DFT results

According to M08-HX, Ba2AuN (R3m) has a calculated energy band gap of 3.25 eV. According to HSE06, FeB-type TiSi (Pnma) (+1.12% shear strain between [100] and [010]) has a calculated energy band gap of 0.00 eV. In the lab, unstrained TiSi (Pnma) shows a band gap of 0 eV (metallic, no gap). According to LDA, YbIn2Sb2 (P-3m1) has a calculated energy band gap of 0.00 eV. At the GW (G₀W₀@HSE06) level, Li2ZnPbO4 (I-42m) shows a calculated energy band gap of 3.07 eV. According to HSE06, Cs2Na2SeTe (P4mm) has a calculated energy band gap of 2.82 eV. According to PBEsol, Ge2N2O (Cmc21) (+2% uniaxial strain along [010]) has a calculated energy band gap of 2.74 eV. According to TASK, MgAu2SnTe4 (I-4) (constrained to the MgAg2SnTe4 lattice) (remark: doubtful: so small a gap may close between the k-points) has a calculated energy band gap of 0.05 eV. At the sX-LDA level, In2Ga3AlP6 (P3m1) shows a calculated energy band gap of 1.22 eV.